Calculations on NbCrN2 in #123 with HSE06 yield a calculated band-gap energy of 0.00 eV.
With LAK, we obtain for ZnSiN2 in P3m1 (+0.75% biaxial strain in the (0001) plane) a mean atomic volume of 10.9 Å3/atom.
With PBE, we obtain for ordered BaZr0.5Ti0.5O3 in #225 (pressurized to 10 GPa) (remark: without LO-TO splitting) a highest-frequency Γ mode without LO–TO splitting of 817 cm⁻¹.
With PBEsol, we obtain for C3Si2 in #160 a mean atomic volume of 9.7 Å3/atom.
Calculations on Al4TeSeP2 in Fmm2 with PBEsol yield a density of electronic states g(E) within roughly 0.2 eV on either side of the Fermi level of 0.311 states/eV per atom.
With PBEsol, we obtain for Au2BiS3 in #14 a mean first-shell distance at the Au site of 2.417 Å.
With PET-OMAD-S (machine-learned potential), we obtain for ordered Hf0.4Zr0.6N in #166 (under uniaxial strain of +1.2% in the [1-100] direction) a strain energy per atom of 1.561 meV atom⁻¹ and a uniaxial normal stress (compression negative) of 3.527 GPa.
With PBEsol, we obtain for W6RhPt in #123 ((001) biaxial strain, ε∥ = +2%, ε⊥ = 0) a density of electronic states g(E) within roughly 0.2 eV on either side of the Fermi level of 0.931 states/eV per atom, a strain energy per atom of 23.75 meV atom⁻¹ and an avg. in-plane stress (+ = tension) of 12.11 GPa.
With PBEsol, we obtain for RhCo3 in #187 (pressurized to 10 GPa) a density of electronic states g(E) within roughly 0.4 eV on either side of the Fermi level of 1.123 states/eV per atom and a maximum spin magnetic moment on a single atom of 1.572 μB.
Calculations on a sheet of BiSb3Te6 (+1.5% biaxial strain in its plane) with HSE06 yield a calculated band-gap energy of 0.98 eV.
Calculations on ilmenite-type ZnGeO3 in R-3 with PBEsol+D3(BJ) yield a formation energy from the elements of -1.80 eV/atom.
With MS2, we obtain for a 2D slab of GeBi2Te4 (biaxially strained in plane by +1.5%) a calculated Eg (direct) of 0.538 eV.
Calculations on NiAgAl3 in #156 with r2SCAN+rVV10 yield a mean atomic volume of 15.4 Å3/atom.
With PBEsol, we obtain for ordered Sc0.75Al0.25N in #166 a density ρ of 4.333 g/cm3, a nearest-neighbor distance averaged over all atoms of 2.174 Å, a lattice parameter a of 3.097 Å, a lattice constant c of 30.16 Å and an average nearest-neighbor distance at the 6-coordinate Al site of 2.113 Å.
With PET-OMat-S (machine-learned potential), we obtain for InGa3Al2N6 in #8 (-3% biaxial strain parallel to (010)) a strain energy per atom of 23.41 meV atom⁻¹ and an avg. in-plane stress (+ = tension) of -10.37 GPa.
Calculations on ordered Ba0.5Sr0.5CuO2 in #38 with PBE yield a distance from copper to the furthest atom in its first coordination sphere of 2.035 Å.
Calculations on Mn3GaN in #221 with PBEsol yield a net magnetic moment μ of 0.58 μB/atom.
Calculations on a 2D slab of GeTe with HSE06@PBE yield a CBM depth below vacuum of 3.20 eV.
With r2SCAN, we obtain for WSeO6 in P21 (on the lattice of WMoO6) a me* of 1.04 m0.
With PBE, we obtain for MoSn3S8 in #166 (remark: not the ground state) a formation energy from the elements of -0.37 eV/atom.
Calculations on CsNi2F7 in #65 with r2SCAN yield a net magnetic moment μ of 0.00 μB/atom.
Calculations on Pb4CGe3 in #38 with LDA yield a density of electronic states g(E) within roughly 0.2 eV on either side of the Fermi level of 0.214 states/eV per atom, a Hill shear modulus of 25.39 GPa, a VRH Young's modulus of 65.88 GPa, an isotropic Poisson ratio (VRH) of 0.297, a polycrystalline longitudinal elastic wave velocity vl of 3.231 km s⁻¹ and a polycrystalline transverse sound velocity of 1.735 km s⁻¹.
Calculations on ordered Mg0.25Zn0.75Se in #221 with PBE yield a bulk elastic modulus of 67 GPa.
Calculations on Li2Mn3F8 in #166 with LDA+U yield a net magnetic moment μ of 1.15 μB/atom.
With HSE06@PBE, we obtain for Sb2Se2Te in #166 a calculated band-gap energy of 0.44 eV.
Calculations on Y2CH2 in #119 with PET-OMAD-S (machine-learned potential) yield a mean atomic volume of 21.3 Å3/atom.
Calculations on CuAlI3Br in Cm (at 0.5 GPa) with PBE+D3(BJ) yield a me* of 0.60 m0.
Calculations on ordered Cd0.8Hg0.2S in #82 with PBE yield a Hill shear modulus of 16.35 GPa, a VRH Young's modulus of 44.49 GPa, an elastic tensor component C11 of 70.83 GPa, an elastic tensor component C12 of 41.76 GPa and an elastic tensor component C13 of 46.88 GPa.
Calculations on α-Ga4GeO8 with MACE-MPA-0 (machine-learned potential) yield a formation energy from the elements of -1.97 eV/atom.
Calculations on SnWS4 in #74 (+0.5% biaxial strain parallel to (001)) with PBE yield a density of electronic states g(E) within roughly 0.4 eV on either side of the Fermi level of 0.371 states/eV per atom, a strain energy per atom of 0.265 meV atom⁻¹ and an avg. in-plane stress (+ = tension) of 0.348 GPa.
Calculations on W2Zr2Se7Te in P3m1 with rev-vdW-DF2 yield a mean atomic volume of 23.3 Å3/atom.
With PBEsol+D3(BJ), we obtain for ordered MgS0.875Se0.125 in #156 a reciprocal of the direction-averaged inverse hole effective mass of 0.708 m0.